Simulation summary

With r2SCAN, we obtain for Ti at the Σ9 (221)[1-10] symmetric tilt grain boundary in fcc Ir (substituting on the most compressed Ir site, one solute atom per 0.89 nm²) (remark: this method missed its lab check) a solute segregation energy, referenced to a substitutional site in bulk Ir (negative values favour segregation) of 0.12 eV.

With r2SCAN, we obtain for Al at the coincidence interface of Ir(111) with Al-terminated α-Al2O3(0001) (substituting at the most open Ir lattice site, areal density one solute per 0.77 nm², 3:1 cell matching, rotation angle 30°, Al$_{2}$O$_{3}$ in-plane strains of -1.1% and -1.1%) (remark: not checked against measurements; an idealized interface, with no sites tried inside the Al2O3; the cell's two interfaces act on each other across the thin layer) a solute segregation energy, referenced to a substitutional site in bulk Ir (negative values favour segregation) of -0.22 eV.